First-principles data

At the r2SCAN level, Ba2ZrTaO6 (space group Fm-3m, cubic) (remark: doubtful: the cell and its end members may not have kept one structure) shows a mixing enthalpy with respect to Pm-3m BaZrO3 and Pm-3m BaTaO3 of -4.430 meV/atom.